DFT results

Crystal & Symmetry & System & Theory & Work function [eV] \\
\hline
FeNi3B4 & Amm2 & (010) surface, 5.7 Å film & PBEsol & 5.00 \\